First-principles data

r²SCAN with the gap of HSE06, with independent particles predicts that hexagonal CaAlGeH in P6_3mc has an optical constant k of the film at 193 nm of 2.17 and a n_film(193 nm) of 1.24.
r²SCAN+rVV10 with the gap of HSE06, with independent particles predicts that In2AlAs3 in I-4m2 has an optical constant k of the film at 193 nm of 2.67 and a n_film(193 nm) of 1.47.
r²SCAN, with independent particles gives tetragonal BaLaBi in I4/mmm an optical constant k of the film at 193 nm of 1.82 and a n_film(193 nm) of 1.01.
r²SCAN+rVV10, with independent particles predicts that orthorhombic ZnGaSnSb3 in Imm2 has an optical constant k of the film at 193 nm of 2.20 and a n_film(193 nm) of 0.89.